First-principles data

With PBEsol with a finer k-mesh on r2SCAN+rVV10 geometries, we obtain for a short-circuited TaN(111)/Hf0.5Zr0.5O2(001)/TaN(111) capacitor with a polar Pca2_1 film and Ta-terminated electrodes (8 cation planes thick, ordered alloy, rock-salt TaN strained to fit the film, abrupt single-domain model, polarization counted from cubic fluorite, with 1/2 O removed and 1/2 F added for each outermost cation at its top interface, polarized toward the top interface) (remark: not checked against measurements; an electrode reconstructed; an electrode reconstructed in the reference capacitor; includes any change in the interface's reconstruction) an energy change from the stoichiometric interface (relative to O2 and F2 at 0 K, uncorrected) of 0.32 eV per O replaced.
Calculations on ferroelectric orthorhombic (Pca2_1) Hf0.5Zr0.5O2(111) sandwiched between short-circuited Rh(111) electrodes (6 cation planes thick, ordered alloy, fcc Rh strained to fit the film, abrupt single-domain model, polarization counted from cubic fluorite, with 1/2 O removed and 1/2 N added for each outermost cation at its top interface, polarized away from the top interface) with r2SCAN+rVV10 (remark: not checked against measurements; includes any change in the interface's reconstruction) yield an energy change from the stoichiometric interface (relative to O2 and N2 at 0 K, uncorrected) of 2.49 eV per O replaced.